First-principles data

- hcp Ru(11-20) under a thin melt-quenched SiOCH layer, layer of 58 atoms per nm², mean of 2 samples, 80 Å² surface cell: LAK + Boltzmann transport (remark: the same calculation in r2SCAN missed its lab check; a learned potential made the layer; some of the deposited atoms didn't stay) diffuseness 1 - p of electron scattering (share of drift momentum lost, 0 if specular) 0.805, added resistivity times thickness per surface of a thick film (averaged over current directions) 6.18 μΩ cm nm, added resistivity times thickness per surface of a thick film (current along [0001]) 3.53 μΩ cm nm, added resistivity times thickness per surface of a thick film (current along [1-100]) 8.83 μΩ cm nm
- CsCl-type NiAl(110) with one adsorbed F atom per cell, 93 Å² surface cell: LAK + Boltzmann transport (remark: the same calculation in r2SCAN missed its lab check on pure metals) diffuseness 1 - p of electron scattering (share of drift momentum lost, 0 if specular) 0.282, added resistivity times thickness per surface of a thick film (averaged over current directions) 3.93 μΩ cm nm, added resistivity times thickness per surface of a thick film (current along [001]) 2.97 μΩ cm nm, added resistivity times thickness per surface of a thick film (current along [1-10]) 4.88 μΩ cm nm, diffuse-scattering cross-section per defect 5.2 Å², rise in resistivity times thickness over the clean surface's, scaled to one defect per nm² 0.73 μΩ cm nm